formula  symmetry  method  atomic volume [Å³ per atom]
Y4GaSi3  Cm  DFT-HSE06  22.2